1T-hafnium disulfide (P-3m1, trigonal), Ge_S defect / hybrid DFT (HSE06) / distance from the Ge atom to its nearest neighbour, Hf (charge -2) 2.59 Å / displacement of the Ge atom from the lattice site (charge -2) 0.30 Å